crystal	space group	theory	remark	mixing energy relative to Sc3AlO and Sc3FeO in the Pm-3m structure [meV per atom]
cubic FeAlSc6O2	#225	DFT-r2SCAN	doubtful: the cell and its end members may not have kept one structure	-11.47